DFT results

PBEsol run on SrTiO3–LaAlO3 perovskite superlattice with (001) orientation, alternating layers 2 and 2 cation planes thick, mechanically free (remark: not checked against measurements) finished: energy relative to 0.5 perovskite SrTiO3 + 0.5 perovskite LaAlO3 = 35.7 meV per formula unit